First-principles data

SiSn (P4322), (110) surface, 8.5 Å film, hydrogen-capped by r²SCAN => CBM depth below vacuum 3.60 eV
SnInS2Br (P21/m), sheet, 2 layers by WC => CBM depth below vacuum 4.53 eV
Br$_{2}$LuS$_{2}$Sc, two-dimensional structure by r²SCAN (remark: doubtful) => CBM depth below vacuum 4.44 eV
CSi$_{2}$Sn (Fmm2, No. 42), (100) facet, 16.5 Å film by r²SCAN => CBM depth below vacuum 4.08 eV
KBaHgSb (F-43m), (110) surface, 8.7 Å film by HSE => CBM depth below vacuum 2.47 eV
BaCrO4 (Cmcm), (001) surface, 11.9 Å film by HSE => CBM depth below vacuum 3.85 eV
AuCsSe$_{3}$U (Cmcm, No. 63), (110) facet, 12.0 Å film by r²SCAN => CBM depth below vacuum 4.05 eV
GaAlBAs3 (Cm), (010) surface, 3.8 Å film by r²SCAN => CBM depth below vacuum 3.63 eV
magnesium cyanamide (R$\bar{3}$m, No. 166), (10$\bar{1}$0) facet, 7.5 Å film by r²SCAN => CBM depth below vacuum 3.56 eV
BrF$_{2}$GeTl (P2$_{1}$/m, No. 11), two-dimensional structure, 2 layers by rVV10 (remark: doubtful: the cell may not be fully relaxed) => CBM depth below vacuum 3.36 eV
Bi4SeTe5 (C2/m), (010) surface, 4.3 Å film by HSE12 => CBM depth below vacuum 4.46 eV
BaLiP (P$\bar{6}$m2, No. 187), (11$\bar{2}$0) facet, 8.7 Å film by r²SCAN => CBM depth below vacuum 1.80 eV
Cs$_{2}$MoO$_{2}$S$_{2}$ (C2/c, No. 15), (001) facet, 8.7 Å film by r²SCAN => CBM depth below vacuum 2.94 eV
ordered Cd$_{0.8}$Zn$_{0.2}$S (Imm2, No. 44), (100) facet, 8.1 Å film by HSE => CBM depth below vacuum 3.84 eV
Mo$_{4}$S$_{5}$Se$_{2}$Te (Pm, No. 6), two-dimensional structure, 1 layer by HSE06+D3 (remark: doubtful) => CBM depth below vacuum 3.53 eV
Sr2ScO3Cl (P4/nmm), (100) surface, 8.1 Å film by vdW-DF2 => CBM depth below vacuum 1.51 eV